gas-phase dissociation In(MeCp)Me → In(MeCp) + CH3
functional: CCSD(T)//ωB97X-D3(BJ)
remark: not checked against measurements
BDE(0 K): 0.18 eV

gas-phase dissociation CoCl2(NCMe) → CoCl(NCMe) + Cl, NCMe: acetonitrile
functional: CCSD(T)//ωB97X-D3(BJ)
remark: not checked against measurements
BDE(0 K): 3.51 eV

gas-phase dissociation MnCp(C2Me2)(CO) → Mn(C2Me2)(CO) + Cp, C2Me2: 2-butyne
functional: r2SCAN-D4//ωB97X-D3(BJ)
remark: not checked against measurements; a ground state's spin is unsure
BDE(0 K): 3.45 eV

the gas-phase dissociation SeH(NEt2) → SeH + NEt2
functional: PBE0-D3(BJ)//ωB97X-D3(BJ)
remark: not checked against measurements
BDE(0 K): 1.93 eV

the gas-phase dissociation Fe(CO)3(NH3) → Fe(CO)3 + NH3
functional: CCSD(T)//ωB97X-D3(BJ)
remark: not checked against measurements; some of this molecule's thresholds have a large triples correction; spin-contaminated
BDE(0 K): 1.41 eV

the gas-phase dissociation NiMe2(cod) → NiMe2 + cod, cod: 1,5-cyclooctadiene
functional: B2GP-PLYP-D3(BJ)//ωB97X-D3(BJ)
remark: not checked against measurements; a ground state's spin is unsure
BDE(0 K): 2.41 eV

unimolecular gas-phase decomposition of NbCl₅(NH₃) to NbCl₅ + NH₃
functional: CCSD(T)//ωB97X-D3(BJ)
remark: not checked against measurements
BDE(0 K): 1.11 eV

gas-phase dissociation S(NEt2)2 → S(NEt2) + NEt2
functional: ωB97M-V//ωB97X-D3(BJ)
remark: not checked against measurements
BDE(0 K): 1.99 eV

the gas-phase dissociation Ge(MeCp)2 → Ge(MeCp) + MeCp
functional: B2GP-PLYP-D3(BJ)//ωB97X-D3(BJ)
remark: not checked against measurements
BDE(0 K): 2.85 eV

gas-phase dissociation PMe2(SiMe3) → PMe2 + SiMe3
functional: PBE0-D3(BJ)//ωB97X-D3(BJ)
remark: not checked against measurements
BDE(0 K): 2.96 eV

BH₂(NiPr₂) → BH(NiPr₂) + H (gas phase)
functional: CCSD(T)//ωB97X-D3(BJ)
remark: not checked against measurements
BDE(0 K): 4.50 eV

the gas-phase dissociation Co(CO)2(NO)(thf) → Co(CO)2(thf) + NO, thf: tetrahydrofuran
functional: PBE0-D3(BJ)//ωB97X-D3(BJ)
remark: not checked against measurements
BDE(0 K): 1.89 eV

the gas-phase dissociation Cr(CO)4(PH3) → Cr(CO)4 + PH3
functional: B2GP-PLYP-D3(BJ)//ωB97X-D3(BJ)
remark: not checked against measurements
BDE(0 K): 1.67 eV

gas-phase Mg(OH)(CF3COCHCOCF3) → Mg(OH) + CF3COCHCOCF3, hfac: hexafluoroacetylacetonato
functional: ωB97M-V//ωB97X-D3(BJ)
remark: not checked against measurements
BDE(0 K): 5.41 eV

gas-phase dissociation Pt(CO)3(CNMe) → Pt(CO)3 + CNMe, CNMe: methyl isocyanide
functional: PBE0-D3(BJ)//ωB97X-D3(BJ)
remark: not checked against measurements
BDE(0 K): 0.95 eV

the gas-phase dissociation Sc(SMe)3 → Sc(SMe)2 + SMe
functional: CCSD(T)//ωB97X-D3(BJ)
remark: not checked against measurements
BDE(0 K): 3.95 eV

the gas-phase dissociation Ni(MeCp)(OH) → Ni(OH) + MeCp
functional: CCSD(T)//ωB97X-D3(BJ)
remark: not checked against measurements; spin-contaminated
BDE(0 K): 3.89 eV

gas-phase dissociation MgPhCl → MgPh + Cl
functional: ωB97M-V//ωB97X-D3(BJ)
remark: not checked against measurements
BDE(0 K): 4.90 eV

gas-phase dissociation CoCp(C4H6) → CoCp + 1,3-C4H6, ligand: butadiene
functional: PBE0-D3(BJ)//ωB97X-D3(BJ)
remark: not checked against measurements
BDE(0 K): 2.32 eV

gas-phase dissociation Zr(OMe)4(SMe2) → Zr(OMe)3(SMe2) + OCH3
functional: ωB97M-V//ωB97X-D3(BJ)
remark: not checked against measurements
BDE(0 K): 4.81 eV

gas-phase dissociation Zr(SiMe3)(OMe)3 → Zr(SiMe3)(OMe)2 + OCH3
functional: B2GP-PLYP-D3(BJ)//ωB97X-D3(BJ)
remark: not checked against measurements
BDE(0 K): 5.31 eV

the gas-phase dissociation Ta(CH2SiMe3)Cl4 → TaCl4 + CH2SiMe3
functional: PBE0-D3(BJ)//ωB97X-D3(BJ)
remark: not checked against measurements
BDE(0 K): 2.59 eV

gas-phase dissociation NbF5(NCMe) → NbF4(NCMe) + F, NCMe: acetonitrile
functional: B2GP-PLYP-D3(BJ)//ωB97X-D3(BJ)
remark: not checked against measurements
BDE(0 K): 5.34 eV

the gas-phase dissociation Cu(acac)(PMe3) → Cu(PMe3) + acac, acac: acetylacetonato
functional: PBE0-D3(BJ)//ωB97X-D3(BJ)
remark: not checked against measurements
BDE(0 K): 4.24 eV

the gas-phase dissociation MnEt(CO)5 → Mn(CO)5 + C2H5
functional: ωB97M-V//ωB97X-D3(BJ)
remark: not checked against measurements
BDE(0 K): 1.82 eV

TaCl₃Br₂ → TaCl₂Br₂ + Cl (gas phase)
functional: CCSD(T)//ωB97X-D3(BJ)
remark: not checked against measurements
BDE(0 K): 3.55 eV